A sodium-on-zinc substitution paired with a lithium-on-zinc substitution in B4 zinc oxide (charge -1, spin 1/2, about C1 symmetry, nucleus: Zn with 4 O at 1.94 to 2.01 Å, 2.01 Å from the atom with the most spin) was studied in DD-PBE0 on HSE06 geometries, where its quadrupole coupling eQVzz/h of ⁶⁷Zn equals 15.0 MHz and its net spin on the atom (in its Voronoi cell) equals 0.008 electrons.
Within HSE06, a tungsten-on-indium substitution paired with a magnesium-on-zinc substitution in IGZO (space group P2/m) (Ga and Zn ordered in rows, charge +1, spin 1, on the In site with 6 O at a mean 2.19 Å, about C1 symmetry, nucleus: Zn with 4 O at 1.96 to 2.04 Å, 3.55 Å from the atom with the most spin) (remark: sensitive to the k-mesh) is found to have a quadrupole coupling eQVzz/h of ⁶⁷Zn of 7.94 MHz, a field-gradient asymmetry η of 0.35, a net spin on the atom (in its Voronoi cell) of 0.002 electrons, a net s spin on the atom (in its PAW sphere) of 0.001 electrons and a net p spin on the atom (in its PAW sphere) of 0.001 electrons.